one Br atom on free-standing graphene with a single C vacancy (at the transition state for passing through) was studied in HSE06-D3(BJ) on r²SCAN+rVV10 geometries, where its total magnetic moment equals 1 Bohr magnetons.
Within ωB97M-V//ωB97X-D3(BJ), the gas-phase Cl-loss channel [SiFClBrI]⁺ → [SiFBrI]⁺ + Cl (remark: not checked against measurements) is found to have a ΔE_diss(0 K) of 2.40 eV.
Within ωB97X-D3(BJ), the reactant complex of the gas-phase oxidative addition Rh(C2H4)(acac) + CH3CH2I → Rh(C2H4)(C2H5)(acac)I (singlet; acac: acetylacetonate) is found to have an interatomic distance R(C-I) for the bond cleaved during the reaction of 2.13 angstrom, a C–I Mayer BO (bond cleaved in the reaction) of 1.01, a d(Rh–C) for the bond formed by the reaction of 3.60 angstrom, a Rh-C Mayer bond order (bond formed by the reaction) of 0.00, a d(Rh–I) for the bond formed by the reaction of 2.57 angstrom and a Rh-I Mayer bond order (bond formed by the reaction) of 0.61.
An H atom (neighbours Zn at 1.63 Å (which has 3 O), In at 1.83 Å (4 O); nearest O at 2.63 and 2.63 Å) at interstitial H (charge -1; as H on metal; nearest metals Zn at 1.6 Å, In at 1.8 Å, In at 3.4 Å, In at 3.4 Å and Zn at 3.4 Å) in a-InGaZnO4 cooled at a rate of 3 × 10¹² K/s was studied in HSE06 on r²SCAN geometries (remark: such values missed their lab check, which had only other elements; a learned potential made the glass; usually not the lowest form at this charge; includes a lasting rearrangement of the glass), where its ²H quadrupole coupling constant C_Q equals 0.080 MHz and its η (EFG) equals 0.31.
an isolated S⁰–Nb⁰ atom pair (different orbitals for different spins, lowest state found) was studied in scalar-relativistic CCSD(T) (remark: unlike r2SCAN's), where its excess of α over β electrons at an interatomic distance of 0.3 Å equals 1, its excess of α over β electrons at an interatomic distance of 0.35 Å equals 1 and its excess of α over β electrons at an interatomic distance of 1.2 Å equals 3.
Within rev-vdW-DF2, a 2-atom W cluster on bare GaN(10-10) (unreacted with the surface) (remark: the same calculation in r2SCAN+rVV10 missed its lab check; rests on an intact structure that is metastable against reacting with the surface) is found to have an energy of the heaped or upright form less the flat-lying form of 2.38 eV.
Within r²SCAN on HSE06 geometries, v_O in tetragonal rutile stannic oxide (charge +1, spin 1/2, about C2v symmetry, nucleus: Sn with 6 O at 2.05 to 2.09 Å, 3.7 Å from the atom with the most spin, mean of 4 alike) (remark: the isotropic part lacks core polarization) is found to have an isotropic component of the tin-119 hyperfine tensor of -276 MHz and an anisotropic ¹¹⁹Sn hyperfine coupling constant b (A∥ = a + 2b) of -3.17 MHz.
Within r²SCAN ΔSCF on r²SCAN+rVV10 geometries, an O atom (in Cl3H2HfO3Zr; bonded to H and Zr; accepting an H bond from O) of the adsorbed product of the step Zr-O-H* + HfCl4 → Zr-O-HfCl3* + HCl (earlier: ZrCl4 binds at O-H and loses Cl as HCl, then H2O replaces the grafted group's Cl with OH, releasing HCl (three times)) on α-cristobalite SiO2(101) with 4.9 Q³ silanols/nm² (areal coverage of 0.61 per square nanometer) (remark: not checked against measurements; the product may have lower forms) is found to have a ΔE_B(O 1s) relative to O bound to 2 H in H2O(g) of -1.81 eV, an initial-state part of BE(O 1s) − BE(1s of O bonded to 2 H in H2O gas) of 0.88 eV and a final-state effect on the O 1s core-electron binding energy shift from O bonded to 2 H in gaseous H2O of -2.69 eV.
Within ωB97M-V/C-PCM//B3LYP-D4, the aqueous cleavage of the Si-O bond of Si(OPO(OH)2)(OSiH3)2-OSiH3 (a cluster model of SiO2) by water (helped by H3PO4) (3 further explicit waters, etchant at 1 mol/L, an alternative to the lowest path found, associative path) (remark: this method missed its lab check) is found to have a Gibbs free energy of activation ΔG‡ at 25 °C for the greatest climb from the reactants or any previously reached minimum of 47.0 kJ/mol.
*SiH2OH → *SiHOH + *H over Ru(10-11) was studied in rev-vdW-DF2 (remark: this method missed its lab check; the barrier may be far too high, as the path may not begin at the reactant's lowest pose), where its energy barrier for the surface reaction from the adsorbed initial state equals 0.45 eV.
Within scalar-relativistic MP2, an isolated Ar⁰–Sc⁰ atom pair (lowest state found, E(AB) − E(A) − E(B)) (remark: not checked against measurements) is found to have a V(r = 1.1 Å) of 62.31 eV, a V(r = 1.2 Å) of 43.68 eV, a V(r = 1.3 Å) of 30.78 eV, a V(r = 1.4 Å) of 21.81 eV, a V(r = 1.5 Å) of 15.57 eV and a V(r = 1.6 Å) of 10.88 eV.
C_Zr in HfZrO4 (HZO) (Cmmm, no. 65) was studied in r²SCAN with HSE06 band edges (remark: the carriers may be the host's own; a charge may not be stable), where its ZPL position for electron capture by a center of charge +4 equals 4.26 eV, its relaxation energy E_rel (electron capture, initial charge +4) equals 3.32 eV, its ⟨ħω⟩ (e⁻ capture, initial q = +4) equals 36 meV, its Huang–Rhys factor S (lower bound, electron capture, q = +4) equals 92.3 and its classical barrier height E_b for radiationless electron capture at defect charge +4 equals 0.07 eV.
The reaction O-H* + HfCl4 → O-HfCl3* + HCl at a full inhibitor layer of (dimethylamino)trimethylsilane (bound by SiMe3(NMe2) + H* → SiC3H9* + C2H7N; 2.5 per nm²), less one molecule per cell, on amorphous HfO2 with 6.7 OH/nm² (surface cell area 1.19 nm², p = 10 Pa) was studied in transition-state theory on rev-vdW-DF2//r²SCAN+rVV10 (remark: not checked against measurements; from a constrained structure, not a true saddle; one patch of a glass that a learned potential made; the products lie above the transition state; with estimated vibrations), where its Arrhenius activation energy of the reaction from the adsorbed state at 250 °C equals 1.29 eV, its log10 of the rate constant from the adsorbed state in s⁻¹ at 250 °C equals 0.7 and its log10 of the reaction probability at 250 °C equals 0.0.
Within r²SCAN-D4//ωB97X-D3(BJ), the gas-phase electron-impact dissociative ionization CF2I + e⁻ → F⁺ + CFI + 2e⁻ (remark: not checked against measurements) is found to have a 0 K thermochemical threshold energy of 21.88 eV.
Ir_Si in zinc-blende SiGe (chemically ordered alloy, most stable configuration at every charge state) was studied in HSE (remark: the same atoms are lower as another defect; the spin is unsure; not checked against measurements), where its hydrostatic strain-induced shift in formation energy for charge state q = -1 at ΔV/V = -1.5%, with E_F at the valence band maximum equals -10 meV, its hydrostatic strain-induced shift in formation energy for charge state q = -1 at ΔV/V = +1.5%, with E_F at the valence band maximum equals 8 meV, its change in defect formation energy at -2% biaxial strain in the (001) plane, most favorable orientation, charge state -1, Fermi level at the VBM equals -338 meV, its change in defect formation energy at +2% biaxial strain in the (001) plane, most favorable orientation, charge state -1, Fermi level at the VBM equals -322 meV, its change in defect formation energy at -1% strain under uniaxial stress along [110] for charge state -1, most favorable orientation, Fermi level at the VBM equals -123 meV and its change in defect formation energy at +1% strain under uniaxial stress along [110] for charge state -1, most favorable orientation, Fermi level at the VBM equals -158 meV.
Within transition-state theory on optB88-vdW//r²SCAN+rVV10, the reaction [C6H5N]H* + GaMe3 → [C6H5N]GaMe2* + CH4 (GaMe3 = trimethylgallium) at a full inhibitor layer of aniline (bound by aniline → C6H6N* + ½ H2; 2.6 per nm²) on Mo (110), bare (surface cell area 1.54 nm², p = 10 Pa) (remark: not checked against measurements; with estimated vibrations) is found to have a log10 of the net turnover frequency in s⁻¹ at 150 °C, neglecting competing reactions of -10.8, a log10 of the net turnover frequency in s⁻¹ at 250 °C, neglecting competing reactions of -9.0 and a log10 of the net turnover frequency in s⁻¹ at 350 °C, neglecting competing reactions of -7.7.
B-O bond breaking by aqueous HCl etchant in a B(OH)2-OSi(OH)3 cluster model of BSG (borosilicate glass) (associative route in 1 M pre-associated etchant with 3 extra explicit solvent waters) was studied in ωB97M-V/C-PCM//B3LYP-D4 (remark: this method missed its lab check; the change with temperature is unreliable), where its per-bond log10 TST rate (rate in s⁻¹) for 1 M preassociated etchant at T = 80 °C equals -1.6.
gaseous SnI was studied in PBE0-D3(BJ) (remark: spin-orbit coupling is treated only roughly), where its Sn-I internuclear separation (center-ligand) equals 2.717 angstrom, its q_IAO of the central Sn equals 0.21 e and its Bader charge of the central Sn atom equals 0.47 e.
the formation of the CFI2⁺/Br⁻ ion pair in electron collisions with free CFBrI2 molecules was studied in B2GP-PLYP-D3(BJ)//ωB97X-D3(BJ) (remark: not checked against measurements), where its 0 K thermochemical threshold energy equals 6.79 eV.
Within ωB97M-V//ωB97X-D3(BJ), gaseous Ru(EtCp)Et(CO) (name: carbonyl(ethyl)(ethylcyclopentadienyl)ruthenium) (remark: not checked against measurements) is found to have an IE_v of 7.41 eV, an IP_ad of 6.90 eV, an electron affinity (adiabatic, anion rearranged) of 0.67 eV and a VDE of the rearranged anion of 1.68 eV.
Within ωB97M-V//ωB97X-D3(BJ), the gas-phase dissociative electron attachment e⁻ + SiH2(NEtMe) → SiH2⁻ + NEtMe (remark: not checked against measurements) is found to have a 0 K thermochemical threshold energy of 1.84 eV.
polar orthorhombic (Pca2_1) HfO2, Si on 6.25% of cation sites, dopants filling adjacent cation planes in turn, planes normal to the polar phase's c axis (Pbcm-mediated uniform switching, O displaced through the metal planes, Hf30Si2O64 supercell, no external stress) was studied in r²SCAN+rVV10, where its mean displacement of the anion sublattice relative to the cation sublattice equals 0.774 angstrom and its path-averaged dynamical charge of the anion equals -2.03 e.
Within ωB97M-V//ωB97X-D3(BJ), the gas-phase dissociation Al(iPr)Cl2⁺ → Al(iPr)Cl + Cl⁺ (remark: not checked against measurements) is found to have a ΔE_diss(0 K) of 9.11 eV.
Within GGA-PBEsol, the open step along [11-2] on the N-ended (111) surface of TiN (Fm-3m) (unreconstructed, one layer high, from the vicinal (375) surface with terraces 7.4 Å wide, lowest-energy edge termination in PBEsol at midway chemical potentials, whose least coordinated atom is N with 3 neighbours, with 1 fewer N atom per period than the crystal and its terraces would have, for the Ti atom with 5 neighbours within 2.53 Å) is found to have a z − z_bulk (z along the outward normal of the vicinal surface) of -0.07 angstrom, a mean bond strain with respect to the bulk crystal of -3.7 % and a centre of gravity of the occupied d states referenced to the Fermi energy of -3.71 eV.
a single Al_Si defect 4.4 Å beneath the Si-terminated t-WSi2(112) surface was studied in BEEF-vdW on rescaled rev-vdW-DF2 geometries (remark: the same calculation in rev-vdW-DF2 missed its lab check on pure metals), where its Al_Si defect formation energy with chemical potentials from solid Al and solid Si equals 0.18 eV.
Within r²SCAN+rVV10, O3 on an otherwise clean Pt(111) surface (molecular adsorption, coverage 0.94 nm⁻²) (remark: this method missed its lab check; at best metastable, as a reacted form is lower in r2SCAN+rVV10) is found to have an adsorbate binding energy E_b (more negative = stronger binding) of -2.21 eV.
the gas-phase reaction [Zn(NCO)2]2 → 2 Zn(NCO)2 was studied in ωB97M-V//PBE0-D3(BJ) (remark: not checked against measurements), where its ΔH_diss(298 K) equals 112.7 kJ/mol, its Gibbs free energy change of the reaction at 298 K and 1 bar equals 60 kJ/mol, its Gibbs free energy change of the reaction at 500 K and 1 bar equals 23 kJ/mol and its Gibbs free energy change of the reaction at 700 K and 1 bar equals -15 kJ/mol.
the gas-phase reaction SiMe2(OMe)2 + HF → SiMe2F(OMe) + MeOH was studied in PBE0-D3(BJ), where its modulus of the imaginary harmonic frequency of the transition structure equals 380 cm⁻¹, its R_TS(F-H) for bond breaking equals 1.306 angstrom, its R_TS(Si-O) for bond breaking equals 1.838 angstrom, its internuclear distance of the partially formed O-H bond in the activated complex equals 1.070 angstrom and its internuclear distance of the partially formed Si-F bond in the activated complex equals 2.026 angstrom.
Pt diffusion by exchange with a vacancy in TaC (tantalum monocarbide) (Fm-3m, no. 225) (C-site substitutional–vacancy pair, vacancy also on the C site) was studied in r²SCAN, where its Bader atomic charge of platinum in the transition-state configuration equals -1.22 e, its magnetic moment of Pt at the transition state equals 0.0 Bohr magnetons, its V_rel (saddle point) equals 19.4 Å^3, its closest Pt-C contact in the saddle-point configuration equals 2.04 angstrom and its closest Pt-Ta contact in the saddle-point configuration equals 2.45 angstrom.
Within r²SCAN+rVV10 on rescaled rev-vdW-DF2 geometries, substitutional Cl at the Ni site 0.5 Å below the Ni/Si-terminated NiSi(111) surface (lattice constants ordered b < a < c, chlorine displaced from the site upon relaxation) (remark: the same calculation in rev-vdW-DF2 missed its lab check on pure metals; metastable, as the impurity lies lower away from the site) is found to have a substitutional defect formation energy E_f (Cl source: gaseous HCl − ½ H2, Ni sink: ferromagnetic solid Ni) of 0.57 eV.
An F atom (bonded to Al of the surface) of reacted XeF2 (split into Xe (with no bond to the surface) and 2 × F (on Al)) on amorphous Al2O3 with 7.2 OH groups/nm² (areal coverage of 0.90 per square nanometer) was studied in PBEsol ΔSCF on r²SCAN+rVV10 geometries (remark: its lab check passed, but had no case like this; one small patch, and a learned potential made the glass; the surface is metastable, as it has a lower form; other products may be lower), where its BE(F 1s) relative to E_vac of the surface prior to adsorption (single-line experimental calibration) equals 689.81 eV.
gaseous Rh(Me-amd)(C2H4)2⁺ (doublet, cation of: (N,N'-dimethylacetamidinato)bis(ethylene)rhodium) was studied in ωB97X-D3(BJ), where its zero-point vibrational energy (ZPVE) equals 6.590 eV.